First-principles data

tetragonal (P4mm) PbZr0.5Ti0.5O3(001) sandwiched between VO2-terminated SrVO3(001) electrodes under short-circuit conditions (17 cation planes thick, ending in PbO, ordered alloy, cubic perovskite SrVO3 strained to fit the film, abrupt single-domain model, at the interface that the polarization points away from) was studied in r2SCAN+rVV10 (remark: not checked against measurements), where its surface density of contacts between the film's O and the electrode's V equals 6.3 per nm², its closest O(film)···V(electrode) contact equals 1.71 Å, its average O(film)–V(electrode) contact distance equals 1.73 Å, its surface density of contacts between the film's Pb and the electrode's V equals 25.2 per nm², its closest Pb(film)···V(electrode) contact equals 3.49 Å and its average Pb(film)–V(electrode) contact distance equals 3.50 Å.